Computed values

Crystal & Symmetry & System & Method & Adsorption energy of whole H2O in r2SCAN [eV] \\
\hline
Zr$_{3}$Bi$_{2}$Te & Cmcm, orthorhombic & (010) facet & r2SCAN & -1.33 \\